First-principles data

At the RPBE level, Al/Cu(111) (single adatom, B step, triangular microfacet) (remark: the adatom is metastable, as it's lower once it enters or rearranges the surface) shows a total-energy difference, adatom at the base of the step minus adatom on the terrace of -0.743 eV.
According to PBEsol, one adsorbed Rh atom at a B-type step (triangular microfacet) of Rh(111) with an alternating Rh–Ge step edge (remark: the adatom is metastable, as it's lower once it enters or rearranges the surface; the added element's arrangement is assumed) has a total-energy difference, adatom at the base of the step minus adatom on the terrace of -0.986 eV.
At the PBEsol level, a lone Ir adatom at an A-type step edge on the Ir(111) surface shows a total-energy difference, adatom at the base of the step minus adatom on the terrace of -1.745 eV.
At the PBEsol level, a single Ru adatom at the triangular-microfacet B-type step edge of Ru(0001), Ti-substituted at every third edge site (remark: the adatom is metastable, as it's lower once it enters or rearranges the surface; functionals disagree on its spin; the added element's arrangement is assumed) shows a total-energy difference, adatom at the base of the step minus adatom on the terrace of -0.641 eV.
According to PBEsol, a single Mo adatom at a close-packed step, with W in every second site of its edge, of Mo(110) (remark: the added element's arrangement is assumed) has a total-energy difference, adatom at the base of the step minus adatom on the terrace of -0.746 eV.
At the RPBE level, a single Cu adatom at a close-packed step of Al(100) shows a total-energy difference, adatom at the base of the step minus adatom on the terrace of -0.126 eV.